formula & symmetry & case & experiment & theory & conduction-band effective mass [mₑ] \\
\hline
CuPt-type GaInP2 & - & +1.5% equibiaxial strain in (0001) & GaInP2 (partially ordered, R3m): electron mass 0.08 m_e (film, from linear shift of interface free-electron to acceptor line in GaAs/GaInP2 heterostructure, magneto-photoluminescence) & LDA & 0.08 \\
WMoSeTe2S & P3m1 & +1.5% biaxial strain in the (0001) plane, other dimensions held & - & r2SCAN & 0.81 \\